Crystal & System & Functional & Remark & Result \\
\hline
bare α-quartz SiO2(0001), closed by siloxane bridges & C atom (in C3H8N; bonded to 3 H and C) of the adsorbed product of the step Hf(NEtMe)4 → Hf(NEtMe)3* + NEtMe*, adsorbate coverage of 0.70 per nm² & HSE06 ΔSCF on r2SCAN+rVV10 geometries & its lab check passed, but had no case like this; the product may have lower forms & binding energy E_b of the carbon 1s level with respect to the vacuum level of the surface without adsorbates (calibrated to one measured line) 290.92 eV \\
GaN (0001) slab carrying 0.75 F per top Ga plus 7.6 adsorbed HF per nm² & reaction HF(g) → HF(surface, split or whole), 1.05 nm² supercell & r2SCAN+rVV10 & not checked against measurements; a rebuilt layer, which a real surface needn't reach; the polar slab has an unscreened field & average reaction energy from zero to this coverage -1.42 eV; coverage-averaged reaction energy, 5.7 nm⁻² → this coverage -1.11 eV \\
SiH2I2* dissociation to SiH2I* + I* on the (10-12) face of Si-terminated NbSi2 carrying 7.8 CH3O per nm² & supercell area of 1.53 nm² & harmonic transition-state theory on r2SCAN+rVV10//rev-vdW-DF2 & the same calculation in rev-vdW-DF2 missed its lab check on clean surfaces' barriers; the surface itself rearranges; it may split as it lands; the saddle has no imaginary mode on a rigid slab; the layer rearranges into a higher form than its reference, and a lower one may exist & lg(k_fwd/s⁻¹) at 200 °C -19.0; lg(k_fwd/s⁻¹) at 300 °C -13.8; lg(k_fwd/s⁻¹) at 400 °C -10.1 \\
exit-channel complex of the gas-phase TaBr5 + GeH4 → TaHBr4 + GeH3Br ligand exchange & spin-zero state & ωB97M-V//ωB97X-D3(BJ) & not checked against measurements & ΔH(298 K) relative to separated reactants 11.2 kJ mol⁻¹ \\